DFT results

The reaction MeSH → SMe* + H* (by S-H scission, with the H going to the surface's N; MeSH = methanethiol) on bare TiN(100) (1.16 nm² cell, gas at 10 Pa) was studied in transition-state theory on r2SCAN+rVV10 (remark: this method missed its lab check on sticking probabilities; with estimated vibrations), where its log10 of the prefactor of the reaction from the adsorbed state in s⁻¹ (250 °C) equals 12.5 and its log10 of the rate constant of the reaction from the adsorbed state in s⁻¹ (250 °C) equals 10.8.
a-InGaZnO (In:Ga:Zn = 3:1:1) with one O atom replaced by N (at the oxygen site whose three bonds to indium measured 2.03, 2.06 and 2.09 Å before defect formation) was studied in HISS (remark: a learned potential made the glass; not checked against measurements, and a related check on crystals missed; a single hole may be bound too weakly; one site in one model), where its transition level below conduction band (+1/0) equals 0.65 eV, its transition level below conduction band (0/-1) equals 0.55 eV, its transition level above valence band (+1/0) equals 2.36 eV and its transition level above valence band (0/-1) equals 2.46 eV.
epitaxial V strained to the in-plane lattice of Os(0001) (1 ML film) was studied in r2SCAN+rVV10, where its work function equals 4.54 eV, its shortest distance from the first layer to substrate Os equals 2.60 Å, its Bader charge per atom of the first layer equals 0.46 e, its magnitude of the top layer's Hirshfeld spin moment per atom equals 1.87 μB and its top layer's d-band centre relative to the Fermi level equals 0.49 eV.
Within B3LYP-D4/C-PCM with no outer waters, the aqueous [RuF(OH)(H₂O)₄]²⁺ ion (octahedral coordination, spin triplet) is found to have a highest harmonic wavenumber of 3759 cm-1.